First-principles data

Calculations on a surface O atom (bonded to 5 Al; 2.2 Å below the adsorbate-free surface's top heavy atom; one of 2 alike) beside reacted AlEt3 (split into C2H5Al (on O) and 2 × C2H5 (on Al)) on clean α-Al₂O₃(0001) surface (at a coverage of 0.73/nm²) with r²SCAN+rVV10 (remark: other products may be lower) yield a smallest bond length d(O–Al) of 1.87 Å and a largest bond length d(O–Al) of 2.11 Å.